formula	symmetry	functional	transmittance of daylight through a film 10 nm thick [%]	plasmonic quality −ε1/ε2 at 1550 nm	reflectance at 1550 nm [%]	contrast of the reflectance between polarisations at 1550 nm [points]
CrO₂	Pbcn	r²SCAN+rVV10	69	0.09	54	14